Computed values

## Zr-substituted ZnO (P63mc, Zn-site dopant fraction 2.08%, dopant density 8.8×10²⁰ cm⁻³), ordered neutral dopants, r2SCAN lattice parameters of the pristine host, site symmetry 3m
r2SCAN meta-GGA results
remark: not checked against measurements
mean nearest-neighbor distance of Zr: 1.984 Å
shortest nearest-neighbor distance of Zr: 1.981 Å
longest nearest-neighbor distance of Zr: 1.992 Å
displacement of Zr from the lattice site: 0.07 Å
mean nearest-neighbor distance of the replaced atom in the undoped host: 1.973 Å

## Zr-doped InGaZnO4 (R3m, 25% of Zn sites substituted, 3.1×10²¹ cm⁻³), crystal with Ga and Zn in separate layers, periodic array of neutral dopants, at the undoped r2SCAN lattice, site symmetry 3m
r2SCAN meta-GGA results
remark: not checked against measurements
mean nearest-neighbor distance of Zr: 1.985 Å
shortest nearest-neighbor distance of Zr: 1.984 Å
longest nearest-neighbor distance of Zr: 1.987 Å
displacement of Zr from the lattice site: 0.05 Å
mean nearest-neighbor distance of the replaced atom in the undoped host: 1.987 Å

## InGaZnO4 (R3m) with Zr on 11.1% of the In sites (1.4×10²¹ cm⁻³), crystal with Ga and Zn in separate layers, periodic array of neutral dopants, at the undoped r2SCAN lattice, site symmetry m
r2SCAN meta-GGA results
remark: not checked against measurements; the cell's shape limits the site symmetry
mean nearest-neighbor distance of Zr: 2.141 Å
shortest nearest-neighbor distance of Zr: 2.101 Å
longest nearest-neighbor distance of Zr: 2.180 Å
displacement of Zr from the lattice site: 0.25 Å
mean nearest-neighbor distance of the replaced atom in the undoped host: 2.188 Å